DFT results

amorphous In-Ga-Zn oxide (In:Ga:Zn = 2:1:2), 28 In atoms, defect-free, quenched sample 4; DFT-r2SCAN (remark: not checked against measurements; a learned potential made the glass); one-sigma scatter of initial-state 1s BE shifts among In atoms: 0.20 eV; lowest initial-state In 1s BE shift relative to the site average: -0.39 eV; maximum ΔE_B(In 1s) (initial-state, relative to the atoms' mean): 0.50 eV
amorphous indium gallium zinc oxide with an atomic ratio of In:Ga:Zn = 5:1:6, 30 In atoms, defect-free, quenched sample 3; DFT-r2SCAN (remark: not checked against measurements; a learned potential made the glass); one-sigma scatter of initial-state 1s BE shifts among In atoms: 0.24 eV; lowest initial-state In 1s BE shift relative to the site average: -0.62 eV; maximum ΔE_B(In 1s) (initial-state, relative to the atoms' mean): 0.46 eV
amorphous In-Ga-Zn oxide (In:Ga:Zn = 1:3:2), 12 In atoms, defect-free, quenched sample 1; DFT-r2SCAN (remark: not checked against measurements; a learned potential made the glass); one-sigma scatter of initial-state 1s BE shifts among In atoms: 0.29 eV; lowest initial-state In 1s BE shift relative to the site average: -0.59 eV; maximum ΔE_B(In 1s) (initial-state, relative to the atoms' mean): 0.40 eV
amorphous InGaZnO4 of low density (5.53 g/cm³), 24 In atoms, defect-free, quenched sample 2; DFT-r2SCAN (remark: not checked against measurements; a learned potential made the glass); one-sigma scatter of initial-state 1s BE shifts among In atoms: 0.19 eV; lowest initial-state In 1s BE shift relative to the site average: -0.34 eV; maximum ΔE_B(In 1s) (initial-state, relative to the atoms' mean): 0.41 eV
amorphous In2O3, 72 In atoms, defect-free, quenched sample 3; DFT-r2SCAN (remark: not checked against measurements; a learned potential made the glass); one-sigma scatter of initial-state 1s BE shifts among In atoms: 0.24 eV; lowest initial-state In 1s BE shift relative to the site average: -0.59 eV; maximum ΔE_B(In 1s) (initial-state, relative to the atoms' mean): 0.57 eV
amorphous In-Ga-Zn oxide (In:Ga:Zn = 1:1:4), 12 In atoms, defect-free, quenched sample 3; DFT-r2SCAN (remark: not checked against measurements; a learned potential made the glass); one-sigma scatter of initial-state 1s BE shifts among In atoms: 0.27 eV; lowest initial-state In 1s BE shift relative to the site average: -0.59 eV; maximum ΔE_B(In 1s) (initial-state, relative to the atoms' mean): 0.40 eV
amorphous indium gallium zinc oxide with an atomic ratio of In:Ga:Zn = 2:2:1, 28 In atoms, defect-free, quenched sample 6; DFT-r2SCAN (remark: not checked against measurements; a learned potential made the glass); one-sigma scatter of initial-state 1s BE shifts among In atoms: 0.27 eV; lowest initial-state In 1s BE shift relative to the site average: -0.48 eV; maximum ΔE_B(In 1s) (initial-state, relative to the atoms' mean): 0.53 eV